Within PET-OMAD-S (machine-learned potential), Sn2Si2CGe3 (Cm) is found to have a heat of formation of 0.25 eV atom⁻¹. Within MACE-MPA-0 (machine-learned potential), Y2Cu3Ga intermetallic (Cm) is found to have a heat of formation of -0.39 eV atom⁻¹. Within DFT-r2SCAN, CoNi3Cu8 intermetallic (P-3m1) is found to have a heat of formation of 0.04 eV atom⁻¹. K2Ag2TiSe4 (C222) was studied in r2SCAN+rVV10, where its heat of formation equals -1.04 eV atom⁻¹. HgSnZn2Te4 (C2/m) was studied in PET-MAD-S 1.6 (machine-learned potential), where its heat of formation equals -0.22 eV atom⁻¹. indium gallium aluminum antimonide (In4GaAl3Sb8) (I-4m2) was studied in PET-MAD-S 1.6+D3(BJ) (machine-learned potential), where its heat of formation equals -0.20 eV atom⁻¹. Within PET-MAD-S 1.6 (machine-learned potential), Ta6W4CuRh intermetallic (I4/mmm) is found to have a heat of formation of -0.12 eV atom⁻¹. Within DFT (LDA), CaPdZn6 intermetallic (P4/mmm) is found to have a heat of formation of -0.21 eV atom⁻¹. Within DFT-PBEsol, Ruddlesden-Popper Sr3Fe2O6 (I4/mmm) (remark: not the ground state) is found to have a heat of formation of -2.23 eV atom⁻¹. In the lab, it shows a formation enthalpy of -684.6 kcal/mol (298 K). SrSeS (Cmcm) was studied in r2SCAN+D3(BJ), where its heat of formation equals -1.56 eV atom⁻¹. SbGaO3 (Pcca) was studied in MACE-MPA-0+D3(BJ) (machine-learned potential), where its heat of formation equals -1.78 eV atom⁻¹. CsRbLi2Te2 (P4mm) was studied in r2SCAN+D3(BJ)-ATM, where its heat of formation equals -1.27 eV atom⁻¹. Pd2Cu2Sn intermetallic (I4mm) was studied in DFT-PBEsol, where its heat of formation equals -0.19 eV atom⁻¹. Hf4ZrS9Te (P3m1) was studied in DFT (LDA) (remark: doubtful: it includes the strain energy of another functional's geometry), where its heat of formation equals -1.60 eV atom⁻¹. rubidium sodium magnesium phosphide (RbNaMg2P2) (P4mm) was studied in DFT-r2SCAN, where its heat of formation equals -0.74 eV atom⁻¹. GaKSSe (R3m) was studied in rev-vdW-DF2 (remark: doubtful: it includes the strain energy of another functional's geometry), where its heat of formation equals -0.85 eV atom⁻¹. Ir3Ga intermetallic (P4/mmm) was studied in DFT-PBEsol, where its heat of formation equals -0.10 eV atom⁻¹. Within DFT-HSE06, Al3In3P5Sb (Cm) is found to have a heat of formation of -0.43 eV atom⁻¹. Within MS0, Mg2YFe2 intermetallic (I4/mmm) is found to have a heat of formation of 0.14 eV atom⁻¹. Within PET-OMAD-S+D3(BJ) (machine-learned potential), yttrium silver telluride (YAgTe2) (P-3m1) is found to have a heat of formation of -0.89 eV atom⁻¹. Within DFT-HSE06, ZrIr2Ga intermetallic (P4/mmm) is found to have a heat of formation of -0.89 eV atom⁻¹. ScTi5 (P-62m) was studied in WC (remark: doubtful: it includes the strain energy of another functional's geometry), where its heat of formation equals 0.03 eV atom⁻¹. AgHf4N2S (P-6m2) was studied in r2SCAN+SOC, where its heat of formation equals -1.30 eV atom⁻¹. hafnium tantalum niobium carbide (HfTaNb2C2) (P3m1) was studied in DFT-r2SCAN, where its heat of formation equals -0.66 eV atom⁻¹. Within DFT-PBEsol, TaRh (P4/mmm) is found to have a heat of formation of -0.48 eV atom⁻¹. Within DFT-PBEsol, copper silver aluminum sulfide (Cu2AgAl3S6) (C2) is found to have a heat of formation of -0.79 eV atom⁻¹. zirconium tungsten niobium nitride (ZrWNb2N4) (P3m1) was studied in MACE-MPA-0 (machine-learned potential), where its heat of formation equals -0.99 eV atom⁻¹. Within TM, cubic calcium zirconium hexafluoride (Fm-3m) is found to have a heat of formation of -3.86 eV atom⁻¹. rubidium thallium indium oxide (Rb3Tl2InO6) (C2/m) was studied in MACE-MPA-0 (machine-learned potential), where its heat of formation equals -1.29 eV atom⁻¹. Within r2SCAN-L, BaSiSe3 (C2/m) is found to have a heat of formation of -1.25 eV atom⁻¹. ordered ZrIn0.5Al0.5 (Cmmm) was studied in DFT-HSE06 (remark: doubtful: it includes the strain energy of another functional's geometry), where its heat of formation equals -0.43 eV atom⁻¹. Within WC, barium lead sulfide (BaPbS2) (Pm) is found to have a heat of formation of -1.34 eV atom⁻¹.